First-principles data

We ran PBE+D3(BJ) on W2MoReTe8 (Pm) (-0.8% biaxial strain in the (001) plane) and found that its longest W–X distance (X = first-shell neighbor) is 2.869 Å and its lattice strain Δd/d0 of the (001) planes is 1.153 %. When monoclinic WMoS2Te2 (Pm) (uniaxial strain ε = -0.8% along [010]) is calculated with PBE+D3(BJ), the longest W–X distance (X = first-shell neighbor) is 2.938 Å and the avg. transverse strain εT is 0.300 %. When W2Mo2SeTe7 (Pm) (-2% biaxial strain in the (001) plane) is calculated with PBE+D3(BJ), the longest W–X distance (X = first-shell neighbor) is 2.801 Å and the lattice strain Δd/d0 of the (001) planes is 3.356 %. We ran GGA-PBEsol on monoclinic HfWO5 (Pm) (-3% biaxial strain parallel to (010), zero out-of-plane strain) (remark: doubtful) and found that its longest W–X distance (X = first-shell neighbor) is 1.985 Å. When orthorhombic Ta2W (Fmmm) (uniaxial strain ε = +1.5% along [100]) is calculated with GGA-PBEsol, the longest W–X distance (X = first-shell neighbor) is 2.818 Å and the avg. transverse strain εT is -0.517 %. When orthorhombic TiWO5 (Pmn21) ((001) biaxial strain, ε = -0.5%) is calculated with GGA-PBE, the longest W–X distance (X = first-shell neighbor) is 2.160 Å and the lattice strain Δd/d0 of the (001) planes is 0.420 %. When orthorhombic WMoO6 (Pmm2) ((001) biaxial strain, ε = -3%) is calculated with GGA-PBEsol, the longest W–X distance (X = first-shell neighbor) is 1.868 Å and the lattice strain Δd/d0 of the (001) planes is 3.821 %. We ran GGA-PBE on orthorhombic CoWP (Pnma) ((001) biaxial strain, ε = +1.5%) and found that its longest W–X distance (X = first-shell neighbor) is 3.136 Å and its lattice strain Δd/d0 of the (001) planes is -1.169 %. When monoclinic WPtS4 (P2/m) (at 1 GPa) is calculated with r2SCAN+rVV10, the longest W–X distance (X = first-shell neighbor) is 2.424 Å and the relative volume change is -2.502 %. We ran DFT-LDA on monoclinic V2W3C2N3 (Pm) ((001) biaxial strain, ε = -3%) and found that its longest W–X distance (X = first-shell neighbor) is 2.135 Å and its lattice strain Δd/d0 of the (001) planes is 1.825 %. We ran r²SCAN on TaW3Mo2 (Amm2) and found that its longest W–X distance (X = first-shell neighbor) is 3.211 Å. When orthorhombic WTiO4 (Cmmm) (uniaxial strain ε = +1.5% along [100]) is calculated with GGA-PBE, the longest W–X distance (X = first-shell neighbor) is 2.032 Å and the avg. transverse strain εT is -0.289 %. We ran GGA-PBE on orthorhombic NbWO4 (Cmmm) ((001) biaxial strain, ε = +0.8%) and found that its longest W–X distance (X = first-shell neighbor) is 2.059 Å and its lattice strain Δd/d0 of the (001) planes is -0.606 %. When orthorhombic W2MoReS8 (Imm2) (uniaxial strain ε = -2.4% along [100]) is calculated with PBE+D3(BJ), the longest W–X distance (X = first-shell neighbor) is 2.416 Å and the avg. transverse strain εT is 0.514 %. When WMo5 (C2/m) (+1% biaxial strain in the (100) plane) is calculated with r²SCAN, the longest W–X distance (X = first-shell neighbor) is 2.761 Å and the lattice strain Δd/d0 of the (100) planes is -0.862 %. We ran r²SCAN on orthorhombic WMoC2 (Pmm2) and found that its longest W–X distance (X = first-shell neighbor) is 2.197 Å.